DFT results

According to r2SCAN, Cs3ZnF5 [I4/mcm] has a volume of 22 Å³/atom.

According to r2SCAN, monoclinic Pb2Al3O6 [No. 15] has a volume of 14 Å³/atom.

At the r²SCAN+D4 level, monoclinic BiGeSe2I [No. 12] shows a volume of 29 Å³/atom.

According to r2SCAN, InZr2N3 [P21/m] has a volume of 16 Å³/atom.

At the r2SCAN level, YCo2Ga [Pmma] shows a volume of 16 Å³/atom.

According to r2SCAN, Be4ThN4 [I41/amd] has a volume of 10 Å³/atom.

According to HSE06, monoclinic ZnBeSi2N4 [No. 7] has a volume of 9 Å³/atom.

According to r2SCAN, cubic Lu4CoIr3 [No. 229] has a volume of 18 Å³/atom.

At the r2SCAN level, tetragonal Cr3Ir2Au2 [No. 139] shows a volume of 15 Å³/atom.

According to r2SCAN, trigonal Ca2C3H3Br4 [No. 147] has a volume of 21 Å³/atom.

According to HSE06, double perovskite Ba2ScTaO6 has a volume of 14 Å³/atom.

According to r2SCAN, monoclinic ZnB12H12 [No. 15] has a volume of 11 Å³/atom.